PBEsol predicts that Cu substituting for Zn in a sheet of ZnGa2S4 (1 in 4) has a lattice parameter a of 3.638 angstrom, a z_max − z_min of the atomic positions of 8.973 angstrom, a doped-site bond distance d_avg, averaged over the 6 nearest neighbours of 2.411 angstrom and an areal strain based on area per atom of -0.916 %.
PBEsol gives HfSiC2 (space group P3m1) a lattice parameter a of 3.301 angstrom and a length of lattice vector c of 16.49 angstrom.
PBEsol gives InBAl2P4 (space group Pmm2) a lattice parameter a of 3.709 angstrom, a b of 7.600 angstrom, a length of lattice vector c of 5.364 angstrom, a calculated density of 3.333 g/cm3, a mean NN distance of 2.197 angstrom and an avg. NN distance (P) of 2.108 angstrom.
r2SCAN gives ordered In0.25Sc0.75N (space group Pmm2) a lattice parameter a of 3.727 angstrom, a b of 4.552 angstrom and a length of lattice vector c of 6.468 angstrom.
LDA gives N at the O position (N_O) in CuO (space group P42/mmc) (with 12.5% nitrogen) a lattice parameter a of 2.855 angstrom, a length of lattice vector c of 5.041 angstrom, a doped-site bond distance d_avg, averaged over the 4 nearest neighbours of 1.880 angstrom and a volumetric strain based on volume per atom of -0.684 %.
PBE+D3(BJ) gives Sb at the Cd position (Sb_Cd) in ordered Mg0.5Cd0.5Cl2 (space group C2/m) (1/6 substitution) a lattice parameter a of 11.84 angstrom, a b of 3.723 angstrom, a length of lattice vector c of 6.669 angstrom, a doped-site bond distance d_avg, averaged over the 6 nearest neighbours of 2.833 angstrom and a volumetric strain based on volume per atom of 1.828 %.
PBEsol gives ordered InGa0.5Al0.5O3 (space group P-6m2) a lattice parameter a of 3.289 angstrom and a length of lattice vector c of 11.96 angstrom.
PBEsol gives a substitutional Pb impurity (Pb_Sn) in beta-Sn (space group I41/amd) (with 3.12% lead) a lattice parameter a of 5.851 angstrom, a length of lattice vector c of 3.156 angstrom, a doped-site bond distance d_avg, averaged over the 6 nearest neighbours of 3.140 angstrom and a volumetric strain based on volume per atom of 0.552 %.
PBEsol predicts that Sr at the K position (Sr_K) in CoKO2 (space group Cmme) (1/8 substitution) has a lattice parameter a of 5.310 angstrom, a b of 5.307 angstrom, a length of lattice vector c of 7.772 angstrom, a doped-site bond distance d_avg, averaged over the 5 nearest neighbours of 2.517 angstrom and a volumetric strain based on volume per atom of -1.328 %.
PBE gives Cd substituting for Zn in InGaZnO4 (space group R3m) (1 in 7) a lattice parameter a of 3.366 angstrom, a length of lattice vector c of 26.28 angstrom, a doped-site bond distance d_avg, averaged over the 4 nearest neighbours of 2.196 angstrom and a volumetric strain based on volume per atom of 1.273 %.
rev-vdW-DF2 gives Pb at the Sb position (Pb_Sb) (site 2 of 2) in trigonal GeSb4Te7 (1/12 substitution) a lattice parameter a of 4.295 angstrom, a doped-site bond distance d_avg, averaged over the 6 nearest neighbours of 3.209 angstrom and a volumetric strain based on volume per atom of 0.109 %.
PBEsol predicts that TiNi4GeO8 (space group F-43m) (remark: not the ground state) has a lattice parameter a of 8.233 angstrom.
r2SCAN predicts that Al2PdAg (space group Fm-3m) has a lattice parameter a of 6.214 angstrom.
PBEsol gives Zn at the Sc position (Zn_Sc) in a sheet of ScSbTe3 (1/4 substitution) a lattice parameter a of 4.096 angstrom, a b of 7.248 angstrom, a z_max − z_min of the atomic positions of 7.370 angstrom, a doped-site bond distance d_avg, averaged over the 6 nearest neighbours of 3.222 angstrom and an areal strain based on area per atom of -1.106 %.
PBEsol predicts that NbSiC2 (space group R3m) has a lattice parameter a of 3.185 angstrom and a length of lattice vector c of 16.57 angstrom.
PBE gives SiC (space group P3m1) a lattice parameter a of 3.100 angstrom and a length of lattice vector c of 12.68 angstrom.